Computed values

hydroxylated bixbyite In2O3(111) surface with 3.4 bridging OH groups per nm², adsorbed product of the step OH* + H2O2 → OOH* + H2O, coverage 0.56 per nm² by r2SCAN on r2SCAN+rVV10 geometries (remark: the product may have lower forms) → E_vac(with adsorbate) − E_vac(without adsorbate) 0.00 eV
pristine monoclinic HfO2(001), intact adsorbed TaCl5, coverage 0.95 per nm² by r2SCAN on r2SCAN+rVV10 geometries (remark: the surface is metastable, as it has a lower form; at best metastable, as a reacted form is lower) → E_vac(with adsorbate) − E_vac(without adsorbate) 0.23 eV
hydroxylated rutile SnO2(110) slab, 4.7 terminal OH and 4.7 μ-OH per nm², adsorbed product of the step OH* + H2O2 → OOH* + H2O, coverage 0.78 per nm² by r2SCAN on r2SCAN+rVV10 geometries (remark: the product may have lower forms) → E_vac(with adsorbate) − E_vac(without adsorbate) 0.16 eV
hydroxylated β-Ga2O3(010) (5.8 terminal OH/nm², 5.8 bridging OH/nm²), reacted Hf(NMe2)4 (turned into C8H26HfN4 (with H2 from the slab, on O)), coverage 0.73 per nm² by r2SCAN on r2SCAN+rVV10 geometries (remark: other products may be lower) → E_vac(with adsorbate) − E_vac(without adsorbate) -0.74 eV
NH2/H-terminated Si(100)-(2×1) (one of each per dimer, all NH2 on the same side of the dimer row), intact adsorbed GaEt3, coverage 0.85 per nm² by r2SCAN on r2SCAN+rVV10 geometries → E_vac(with adsorbate) − E_vac(without adsorbate) 0.68 eV
hydroxylated wurtzite ZnO(10-10) (OH_t 3.0 nm⁻², OH_br 3.0 nm⁻², H2O 3.0 nm⁻²), reacted MoF6 (turned into F6MoO (with O from the slab, on Zn)), coverage 0.75 per nm² by r2SCAN on r2SCAN+rVV10 geometries (remark: other products may be lower) → E_vac(with adsorbate) − E_vac(without adsorbate) 1.10 eV
β-Si3N4(0001) with 6.0 NH2 and 6.0 NH per nm², adsorbed product of the step N-SiH(NMe2)2* + N2H4 → N-SiH(NMe2)(NHNH2)* + HNMe2 (earlier: SiH(NMe2)3 binds at N-H and loses NMe2 as HNMe2), coverage 0.67 per nm² by r2SCAN on r2SCAN+rVV10 geometries (remark: the product may have lower forms) → E_vac(with adsorbate) − E_vac(without adsorbate) 0.20 eV
(0001)-oriented AlN with three-quarters of a monolayer of fluorine atoms, referenced to the topmost aluminum layer, intact adsorbed SiMe3(NMe2), coverage 1.00 per nm² by r2SCAN on r2SCAN+rVV10 geometries (remark: the slab has an unscreened polarization field; a bond of the surface opens) → E_vac(with adsorbate) − E_vac(without adsorbate) -0.40 eV
hydroxylated m-ZrO2(-111) at a bridging OH coverage of 4.5 nm⁻², adsorbed product of the step O-H* + O-Zr(C5H5)(NMe2)2* → (O)2Zr(C5H5)(NMe2)* + HNMe2 (earlier: ZrCp(NMe2)3 binds at O-H and loses NMe2 as HNMe2), coverage 0.75 per nm² by r2SCAN on r2SCAN+rVV10 geometries (remark: the product may have lower forms) → E_vac(with adsorbate) − E_vac(without adsorbate) 0.07 eV
clean, dimerized Si0.5Ge0.5(100) with p(2x2) dimer buckling, intact adsorbed SiMe3(NMe2), coverage 0.82 per nm² by r2SCAN on r2SCAN+rVV10 geometries (remark: one random arrangement of the alloy) → E_vac(with adsorbate) − E_vac(without adsorbate) -1.32 eV
La2O3(0001) (hexagonal, hydroxylated, 10.0 OH/nm²), intact adsorbed acetic acid, coverage 0.83 per nm² by r2SCAN on r2SCAN+rVV10 geometries (remark: one of several forms of this termination; the surface is metastable, as it has a lower form; at best metastable, as a reacted form is lower; a bond of the surface opens) → E_vac(with adsorbate) − E_vac(without adsorbate) 0.37 eV
H–Ge(100)(2×1) with one Ge–H bond per dimer atom, adsorbed product of the step Ge-H* + Zr(NMe2)4 → Ge-Zr(NMe2)3* + HNMe2, coverage 0.78 per nm² by r2SCAN on r2SCAN+rVV10 geometries (remark: the product may have lower forms) → E_vac(with adsorbate) − E_vac(without adsorbate) -0.98 eV
clean InP(110) surface, reacted InMe3 (split into C2H6In (on In and P) and CH3 (on P)), coverage 0.68 per nm² by r2SCAN on r2SCAN+rVV10 geometries (remark: other products may be lower) → E_vac(with adsorbate) − E_vac(without adsorbate) -0.23 eV
hydroxylated α-Al2O3(0001), with 15.3 bridging OH per nm², intact adsorbed SiMe2(NMe2)2, coverage 0.73 per nm² by r2SCAN on r2SCAN+rVV10 geometries → E_vac(with adsorbate) − E_vac(without adsorbate) -0.21 eV
(101)-oriented α-cristobalite SiO2 with a single-silanol surface concentration of 4.9 × 10¹⁴ cm⁻², adsorbed product of the step O-AlEt2* → O-AlHEt* + CH2=CH2 (earlier: AlEt3 monomer binds at O-H and loses Et as C2H6), coverage 0.61 per nm² by r2SCAN on r2SCAN+rVV10 geometries (remark: the product may have lower forms) → E_vac(with adsorbate) − E_vac(without adsorbate) 0.06 eV